[HISS] wurtzite AlN (P63mc), Ca on Al's site next to a vacancy of Al, net spin 2 μB at charge +2 and 1 μB at charge +1 (remark: the same atoms are lower as another defect; such barriers missed their lab check, and real ones can be far lower): classical barrier to hole trapping by the defect in charge state +1, from configuration-coordinate curves = 0.03 eV, Marcus barrier for hole capture in charge state +1 = 0.03 eV
[r²SCAN on r²SCAN+rVV10 geometries] a free-standing (-111) film of 6 cation layers cut from monoclinic (P21/c) HfO2, with 2 H2O taken up on each face, doped with 2 Y for Hf and 1 O vacancy per 44 Å² cell, dopants in the second cation layer (remark: not checked against measurements): energy of solution of cubic bixbyite Y2O3 with formation of monoclinic HfO2 = 0.615 eV per Y